r2SCAN meta-GGA predicts that Ra2Pt2Ag [Immm] has an atomic volume of 27.9 Å^3/atom.
r2SCAN meta-GGA gives lithium tantalum molybdenum nitride (LiTa8Mo4N16) [P4/mmm] an atomic volume of 10.6 Å^3/atom.
r2SCAN+rVV10 gives Ag3CuSi2Te6 [P-1] an atomic volume of 29.4 Å^3/atom.
r2SCAN meta-GGA gives zirconium nitride (Zr4N3) [I4/mmm] an atomic volume of 13.8 Å^3/atom.